* zirconium(III) nitride (ZrN) (space group Fm-3m, No. 225), freestanding 0.4-nm-thick (111)-oriented thin film, 3-atomic-layer slab with two Zr-terminated surfaces: r2SCAN meta-GGA (remark: magnetic here, unlike the bulk, perhaps spuriously) largest atomic moment, m_max 0.23 Bohr magnetons, minimum atomic magnetic moment m_min (negative when opposite to the largest moment) 0.00 Bohr magnetons, net total of the atom-resolved magnetic moments (3-atom cell) 0.46 Bohr magnetons
* low-density amorphous structure of InGaZnO4 at 4.75 grams per cubic centimetre, O atom (bonded to 2 Ga and 2 Zn; to 2 Ga and 1 Zn without the defect; 2.53 Å from the defect) at interstitial H (charge -1; as H on metal; nearest metals Ga at 1.7 Å, In at 2.0 Å, In at 2.4 Å, In at 3.2 Å and Ga at 3.4 Å): r2SCAN meta-GGA (remark: such values missed their lab check; a learned potential made the glass; usually not the lowest form at this charge) oxygen-17 quadrupolar coupling C_Q 3.32 MHz, asymmetry parameter η of the electric field gradient tensor 0.81
* clean Cu(111) surface, tetrakis(dimethylamido)hafnium adsorbed on a full inhibitor layer of methanesulfonic acid (bound by MeSO3H → CH3SO3* + ½ H2; 5.4 per nm²), less one molecule per cell,, 1.48 nm² supercell, gas pressure 10 Pa: transition-state theory on r²SCAN+rVV10 (remark: not checked against measurements; the inhibitors move aside, over an unknown barrier; the reference layer relaxed to a lower form; with estimated vibrations) lg θ_eq for molecular adsorption at 250 °C, with no reactions considered -7.0
* clean Si(001)-(2×1) with one As substituted at the closest like top-layer site that is not bonded to the reaction site, reaction AsH3(g) → AsH2* + H* (dissociative adsorption) at the two atoms of one dimer (bare Si and bare Si), cell cross-section 2.36 nm² parallel to the surface: transition-state theory on r²SCAN+rVV10 (remark: this method missed its lab check on barriers; a lower path may exist) log10(rate/s⁻¹) per free site from the gas at 1 Torr, 600 °C 4.3, log10(rate/s⁻¹) per free site from the gas at 1 Torr, 800 °C 4.0, log10(rate/s⁻¹) per free site from the gas at 1 Torr, 1000 °C 3.9
* wurtzite-type AlN containing O at 6.25% of anion sites and charge-balancing cation vacancies at 2.08% of cation sites, (0001)-oriented film, +3% biaxial strain, Al47N45O3 supercell: DFT (PBEsol) (remark: the same calculation in r2SCAN+rVV10 missed its lab check) thickness coupling coefficient kt² 17.4 %
* gas-phase reaction Al(CH3CH(CH3)O)(CH3)2 + cyclo[OSiH2OSiH2] → Al(OSiH2OSiH2CH3)(CH3CH(CH3)O)(CH3), second reactant: a molecular model of a siloxane ring of two Si; surface modeled: silica: transition-state theory with Eckart tunneling on r²SCAN-D4//ωB97X-D3(BJ) (remark: not checked against measurements; overstated, as the saddle lies below the reactants) common logarithm of the high-pressure limiting rate coefficient in cm³ molecule⁻¹ s⁻¹ at 100 °C -9.6, common logarithm of the high-pressure limiting rate coefficient in cm³ molecule⁻¹ s⁻¹ at 200 °C -10.6, common logarithm of the high-pressure limiting rate coefficient in cm³ molecule⁻¹ s⁻¹ at 300 °C -11.6, common logarithm of the high-pressure limiting rate coefficient in cm³ molecule⁻¹ s⁻¹ at 400 °C -12.2
* carbon-doped Hf0.5Zr0.5O2 in the polar Pca2_1 phase, C on 6.25% of cation sites, 0 GPa, Hf15Zr15C2O64 quasirandom supercell, single configuration: r²SCAN+rVV10 effective coordination of O atoms 3.1, average bond distance of O to its bonded neighbors 2.049 Å
* CuAu I: RPBE (remark: not checked against measurements; the lattice has imaginary phonons at 295 K in one or more functionals) λ_e-ph 0.211, λ_tr along the a axis 0.210, c-axis transport electron–phonon coupling constant 0.209, ω_log 9.12 meV
* polar o-phase (Pca21) HfO2 (111) film with 5 layers of metal ions and vacuum on both sides, polar axis along c, 1×2 cell, F⁻ adsorption on the positive face and F-for-O substitution on the negative face, 1 of each per 90 Å² cell: LDA on r²SCAN+rVV10 geometries (remark: not checked against measurements; includes the effect of the field from its faces' net charge) area-normalized excess energy ΔE/2A (average of both faces, relative to the crystal and free HF and H2O at 0 K) 1.315 J/m2, E_rel w.r.t. bulk monoclinic P21/c, HF(g) and H2O(g) at 0 K 417.3 meV per cation, energy change ΔE on adding charges to the faces of the bare film by uptake of HF and loss of H2O (per pair, negative when favoured) -3.964 eV
* amorphous indium gallium oxide with an atomic In:Ga ratio of 1:2, O atom (bonded to 2 In and 1 Ga at 1.87 to 2.16 Å), defect-free, melt-quenched sample 1: r2SCAN meta-GGA (remark: such values missed their lab check; a learned potential made the glass) oxygen-17 quadrupolar coupling C_Q 5.69 MHz, asymmetry parameter η of the electric field gradient tensor 0.34
* ferroelectric lithium metaniobate, Zn in an interstitial position (Zn_i): DD-RSH-CAM (remark: a lower state may be missing; the guest may have taken a host atom's site; this method missed its lab check on levels) full width at half maximum of the emission band at 300 K for hole capture at charge +1 0.73 eV
* methylated amorphous SiO2 with 2.8 Si-CH3/nm² and 1.4 OH/nm² (model of SiOCH), reaction O-H* + Ru(chd)(CO)3 → O-Ru(CO)3(chd·H)* (Ru(chd)(CO)3 = tricarbonyl(1,3-cyclohexadiene)ruthenium) at a full inhibitor layer of (dimethylamino)trimethylsilane (bound by SiMe3(NMe2) + H* → SiC3H9* + C2H7N; 0.7 per nm²), cell footprint 1.45 nm²: rev-vdW-DF2//r²SCAN+rVV10 (remark: not checked against measurements; from a constrained structure, not a true saddle; one patch of a glass that a learned potential made; the slab may have a lower form) E_TS − E(separated reactants) 3.39 eV, activation energy E_a referenced to the adsorbed state 3.97 eV, TS energy on the inhibited surface relative to that on the uninhibited surface, each at its best site 2.73 eV
* gas-phase ion-pair formation e⁻ + Ru(EtCp)Et(CO)2 → RuEt(CO)2⁺ + EtCp⁻ + e⁻: PBE0-D3(BJ)//ωB97X-D3(BJ) (remark: not checked against measurements) thermodynamic threshold (T = 0 K) 9.07 eV
* 2 RuCl4 (g) + 14 SiH2I2 (g) → Ru2Si3 (s) + 7 SiI4 (g) + 4 SiCl2 (g) + 14 H2 (g): ωB97M(2) with measured sublimation enthalpies and rev-vdW-DF2's formation energy of the solid (remark: the same calculation in ωB97M-V missed its lab check) 298 K reaction enthalpy -8.80 eV
* rutile tin(IV) oxide: DFT (PBEsol) (remark: the same calculation in r2SCAN+rVV10 missed its lab check; the gap is narrow, which makes responses unsure) ε(0) (at 0 K) 12.5
* gaseous SnCl3(NCO), name: trichloro(isocyanato)tin: ωB97M-V//ωB97X-D3(BJ) Cl 3p AO contribution to the excess-electron MO (optimized anion) 44 %, Sn 5s AO contribution to the excess-electron MO (optimized anion) 34 %, Sn 5p AO contribution to the excess-electron MO (optimized anion) 14 %, r_rms of the extra electron's orbital in the relaxed anion 2.3 Å